| formula | space group | method | remark | formation energy [eV/atom] |
|---|---|---|---|---|
| Al3SbTe2 | Immm | PET-OMAD-S (machine-learned potential) | - | -0.18 |
| B4AsP3 | P-43m, cubic | MS1 | - | -0.42 |
| Be2Zn | Fd-3m, cubic | DFT-LDA | - | 0.05 |
| IrRhZnGa | F-43m | vdW-DF2 | - | -0.37 |
| VW2NbSi8 | P4/mmm | DFT-LDA | - | -0.48 |
| TiZnNi6 | Cmmm, orthorhombic | r²SCAN+rVV10 | - | -0.21 |
| Sc4Ir2Pt | R-3m, rhombohedral | DFT-LDA | doubtful: it includes the strain energy of another functional's geometry | -0.99 |
| SrMgGa2Al | I-4m2, tetragonal | HSE06 hybrid DFT | doubtful: it includes the strain energy of another functional's geometry | -0.40 |
| MgNb2Si2 | P4/mbm, tetragonal | HSE06 hybrid DFT | - | -0.51 |
| ordered ZnS0.875Se0.125 | P3m1, trigonal | HSE06 hybrid DFT | doubtful: it includes the strain energy of another functional's geometry | -0.93 |
| ordered Mg0.5Zn0.5Se0.75Te0.25 | Pm, monoclinic | DFT-LDA | - | -0.83 |
| CaScZnGa | F-43m | MACE-MPA-0 (machine-learned potential) | - | -0.38 |
| NiPdCu8In2 | Immm, orthorhombic | DFT (PBEsol) | - | -0.03 |
| Cr2Ir | Fd-3m, cubic | AM05 | - | -0.11 |
| K4InI5 | I4/m, tetragonal | DFT (PBEsol) | - | -1.41 |
| Sc8Te7S5 | C2 | r2SCAN meta-GGA | - | -1.73 |